formula  space group  system  theory  remark  work function [eV]
Co₂Ge  -  (100) thin film, about 7 Å thick, with Pt for the outermost Co  HSE06  doubtful: the run may have ended in a false, metastable or unconverged electronic or spin state  4.72
MoPt₂SiGe₂ (110)  Pmc2₁, orthorhombic  9.9 Å film  r²SCAN+rVV10+SOC  -  4.87
V5Al2  C2/m  (001) surface, 6.6 Å film  PBEsol  -  3.60
Ta2Co  I4/mcm  (100) surface, 12.1 Å film  SG4  -  3.57